amorphous Ta2O5, one Kr atom by PBE0-D3(BJ) on r2SCAN+rVV10 geometries (remark: not checked against measurements; a learned potential made the glass) => binding energy at the deepest site in the host (free gas as zero, negative if bound, median across 5 cells) 0.57 eV